Within r2SCAN molecular dynamics, the recoil ejection of As from the surface of clean InAs(110) surface (6.863 eV primary knock-on atom As in the topmost position, 3 As–In bonds to the slab, directed along the normal toward vacuum, 1.57 nm² cell, 0 K, one simulation) is found to have a peak retarding force on the recoiling arsenic atom of 3.23 eV/Å, an upward displacement of the As atom at maximum force of 1.28 angstrom, a polar emission angle as the As comes clear of the surface of 36 °, an E_kin,∥(As) on clearing the surface of 0.37 eV, a slab KE as As clears the surface of 0.40 eV and a displacement of the most displaced slab atom as the arsenic atom clears the surface of 0.82 angstrom.